First-principles data

tetragonal In4NP2As [I-42m, No. 121]
functional: GGA-PBEsol
remark: doubtful: a label or description may not fit the structure that was computed
total energy minus that of the Pmm2 configuration in which 29% of pairs are unlike: -23.54 meV/atom